formula, system, functional, remark, Hirshfeld charge on each CH group [e], Hirshfeld charge on each C atom that bears no H [e], Hirshfeld spin population ρs of each CH group, Hirshfeld spin population on each C atom that bears no H
gaseous C4H2⁻, "doublet, anion of: butadiyne", ωB97X-D3(BJ), the ion is at best metastable, -0.33, -0.17, 0.38, 0.12